DFT results

PBEsol run on LuInS2 [P63/mmc] finished: ΘD (elastic) = 250.4 K
PBEsol run on Al2CTe [#115] finished: ΘD (elastic) = 388.7 K
PBEsol run on Cs2Ga2As2O [#12] finished: ΘD (elastic) = 219.1 K
PBEsol run on BaSn2Te3 (barium tin telluride) [#164] finished: ΘD (elastic) = 199.0 K
PBEsol run on ordered Zr0.25Ti0.75Se2 [#8] finished: ΘD (elastic) = 276.5 K
SevenNet-l3i5 (machine-learned potential) run on Ta2Co3Ni [R-3m] finished: ΘD (elastic) = 355.4 K
PBEsol run on Mo-Ru-Co compound MoRu2Co [#123] finished: ΘD (elastic) = 541.1 K
PBEsol run on ordered Ba0.25Sr0.75S [#123] finished: ΘD (elastic) = 308.4 K
PBEsol run on Na2CdI4 [Cmmm] finished: ΘD (elastic) = 129.2 K
PBEsol run on LiCuH [P4/mmm] finished: ΘD (elastic) = 441.2 K
PET-OMat-S (machine-learned potential) run on ordered Hg0.25Zn0.75Se0.25S0.75 [#25] finished: ΘD (elastic) = 268.1 K
PBEsol run on ordered Cs0.5Rb0.5KS [#99] finished: ΘD (elastic) = 157.5 K
PBEsol run on Co-Cu-Al compound CoCuAl2 [#123] finished: ΘD (elastic) = 496.9 K
HSE06 run on Ti-Rh-Cu compound TiRhCu [#15] finished: ΘD (elastic) = 346.1 K
PBEsol run on Ba4CaS5 [R-3m] finished: ΘD (elastic) = 271.8 K
HSE06 run on Cs2KNaOAt2 [#71] finished: ΘD (elastic) = 94.90 K
PBEsol run on Ba2CuPtGe6 (barium copper platinum germanide) [#38] finished: ΘD (elastic) = 290.1 K
PBEsol run on V2NiSi2 (vanadium nickel silicide) [#71] finished: ΘD (elastic) = 640.3 K
PBEsol run on Ti3Pt3GeSi2 [#44] finished: ΘD (elastic) = 356.5 K
PBEsol run on Ti-Pd-Ni-Al compound TiPdNiAl [#216] finished: ΘD (elastic) = 351.8 K
HSE06 run on MgZr2Sn [I4/mmm] finished: ΘD (elastic) = 354.5 K
optB88-vdW run on L12 VPd3 finished: ΘD (elastic) = 379.1 K
PBEsol run on ordered In0.6Ga0.4Sb [#160] finished: ΘD (elastic) = 211.2 K
EAM (force field) run on Al-Ni-Pt compound Al3NiPt4 [#139] (remark: doubtful: it relaxed to a cell whose proportions differ from the given one's by over 8%) finished: ΘD (elastic) = 296.0 K